Computed values

Calculations on the v<sub>Bi</sub><sup>0</sup> defect in NaBiS<sub>2</sub> (space group P4<sub>1</sub>2<sub>1</sub>2) with r2SCAN yield a change in total cell magnetization due to one vacancy of 1 μ_B.

Calculations on a neutral Mn vacancy in Y2MnSi4 (space group Amm2) with r2SCAN yield a change in total cell magnetization due to one vacancy of 2.64 μ_B.

Calculations on the v<sub>Ca</sub><sup>0</sup> defect in CaRh<sub>2</sub>B<sub>2</sub> (space group Fddd) with r2SCAN yield a change in total cell magnetization due to one vacancy of 0.00 μ_B.

With r2SCAN, we obtain for the v<sub>Fe</sub><sup>0</sup> defect in FeCo<sub>2</sub>Pt<sub>3</sub> (space group Cmmm) a change in total cell magnetization due to one vacancy of -2.75 μ_B.

With r2SCAN, we obtain for the v<sub>Cd</sub><sup>0</sup> defect in Cd<sub>2</sub>SnGeP<sub>4</sub> (space group I-4) a change in total cell magnetization due to one vacancy of 0.00 μ_B.

With r2SCAN, we obtain for a neutral O vacancy in orthorhombic Y2Mo3O12 (space group Pbcn) a change in total cell magnetization due to one vacancy of 0.00 μ_B.

Calculations on a neutral Cu vacancy in RhCu7Al6 (space group R-3m) with r2SCAN yield a change in total cell magnetization due to one vacancy of 0.00 μ_B.

With r2SCAN, we obtain for a neutral O vacancy in Pb3HgRu4O14 (space group R-3m) a change in total cell magnetization due to one vacancy of 0.12 μ_B.

With r2SCAN+rVV10, we obtain for the v<sub>Cd</sub><sup>0</sup> defect in LiCu<sub>2</sub>Cd<sub>2</sub>In<sub>3</sub>Se<sub>8</sub> (space group Pmm2) (remark: unsure) a change in total cell magnetization due to one vacancy of 0.00 μ_B.

With r2SCAN, we obtain for a neutral S vacancy in NaLiSc2Hf4S12 (space group C2/m) a change in total cell magnetization due to one vacancy of 0.00 μ_B.

Calculations on the v<sub>N</sub><sup>0</sup> defect in Ti<sub>11</sub>Mo<sub>5</sub>N<sub>15</sub> (space group I4mm) with r2SCAN yield a change in total cell magnetization due to one vacancy of 0.00 μ_B.

Calculations on the v<sub>O</sub><sup>0</sup> defect in ThTi<sub>2</sub>O<sub>6</sub> (space group P-31m) with r2SCAN yield a change in total cell magnetization due to one vacancy of 0.00 μ_B.

With r2SCAN, we obtain for a neutral Fe vacancy in CeFeGe2 (space group P-1) a change in total cell magnetization due to one vacancy of 2.42 μ_B.

With r2SCAN, we obtain for a neutral Co vacancy in Mg2CoIr5B2 (space group P4/mbm) a change in total cell magnetization due to one vacancy of 2.83 μ_B.

Calculations on the v<sub>S</sub><sup>0</sup> defect in Ca<sub>10</sub>As<sub>2</sub>S<sub>7</sub> (space group P2<sub>1</sub>/c) with r2SCAN yield a change in total cell magnetization due to one vacancy of 0.00 μ_B.

With r2SCAN, we obtain for the v<sub>Al</sub><sup>0</sup> defect in Ca<sub>3</sub>Zn<sub>3</sub>Al<sub>10</sub>Te<sub>20</sub> (space group P1) (remark: unsure) a change in total cell magnetization due to one vacancy of 0.00 μ_B.

With r2SCAN+U, we obtain for the v<sub>Fe</sub><sup>0</sup> defect in FeAl<sub>2</sub>O<sub>4</sub> (space group Pm) a change in total cell magnetization due to one vacancy of 2 μ_B.

Calculations on a neutral Al vacancy in Li2Al2SeS3 (space group C2) with r2SCAN yield a change in total cell magnetization due to one vacancy of 1 μ_B.

With r2SCAN+U, we obtain for the v<sub>Ni</sub><sup>0</sup> defect in NiMnO<sub>2</sub> (space group R-3m) a change in total cell magnetization due to one vacancy of 0.00 μ_B.

Calculations on a neutral N vacancy in Na3BN2 (space group P21/c) with r2SCAN yield a change in total cell magnetization due to one vacancy of 0.00 μ_B.

With r2SCAN+rVV10, we obtain for the v<sub>Sn</sub><sup>0</sup> defect in CaSnTe<sub>2</sub> (space group R-3m) a change in total cell magnetization due to one vacancy of 0.00 μ_B.

Calculations on the v<sub>Zr</sub><sup>0</sup> defect in Zr<sub>8</sub>Co<sub>7</sub>Bi<sub>8</sub> (space group F-43m) with r2SCAN yield a change in total cell magnetization due to one vacancy of 0.00 μ_B.

With r2SCAN, we obtain for a neutral O-site vacancy (V_O) in trigonal BiAl(BO₃)₂ (space group P3̄1c) a change in total cell magnetization due to one vacancy of 0.00 μ_B.

With r2SCAN, we obtain for a neutral Os vacancy in Er4RuOs (space group C2/c) (remark: 4f moments left out) a change in total cell magnetization due to one vacancy of 0.00 μ_B.

Calculations on the v<sub>Br</sub><sup>0</sup> defect in Cs<sub>2</sub>AgSbBr<sub>6</sub> double perovskite with r2SCAN+rVV10 yield a change in total cell magnetization due to one vacancy of 1 μ_B.

Calculations on the v<sub>Zn</sub><sup>0</sup> defect in Zn<sub>20</sub>Ge<sub>2</sub>Si<sub>18</sub>AsN<sub>39</sub> (space group P1) with r2SCAN yield a change in total cell magnetization due to one vacancy of 0.00 μ_B.

With r2SCAN+U+rVV10, we obtain for the v<sub>O</sub><sup>0</sup> defect in MgCo<sub>2</sub>Al<sub>6</sub>O<sub>12</sub> (space group I4<sub>1</sub>/amd) a change in total cell magnetization due to one vacancy of 0.00 μ_B.

With r2SCAN, we obtain for the v<sub>O</sub><sup>0</sup> defect in LiGa<sub>2</sub>Al<sub>3</sub>O<sub>8</sub> (space group P4<sub>3</sub>32) a change in total cell magnetization due to one vacancy of 0.00 μ_B.

Calculations on the v<sub>Mg</sub><sup>0</sup> defect in Mg<sub>2</sub>Pd<sub>6</sub>B (space group P-62m) with r2SCAN yield a change in total cell magnetization due to one vacancy of 0.00 μ_B.

Calculations on the v<sub>O</sub><sup>0</sup> defect in Li<sub>2</sub>MgHfO<sub>4</sub> (space group I-4m2) with r2SCAN yield a change in total cell magnetization due to one vacancy of 0.00 μ_B.

Calculations on the v<sub>N</sub><sup>0</sup> defect in Hf<sub>2</sub>GeN (space group P6<sub>3</sub>/mmc) with r2SCAN yield a change in total cell magnetization due to one vacancy of 0.00 μ_B.

Calculations on the v<sub>O</sub><sup>0</sup> defect in PbSi<sub>17</sub>O<sub>36</sub> (space group I-4) with r2SCAN yield a change in total cell magnetization due to one vacancy of 0.00 μ_B.